Simulation summary

one HCl molecule on free-standing monolayer h-BN with a ten-atom hole (two fused rings) whose 8 rim atoms each carry one H, the relaxed defect's two sides differ, and one is called the upper, in its physisorption well on the upper side by HSE06-D3(BJ) on r2SCAN+rVV10 geometries -> calculated gap between the highest occupied and lowest unoccupied states at Γ for a sheet supercell of 94 atoms 5.67 eV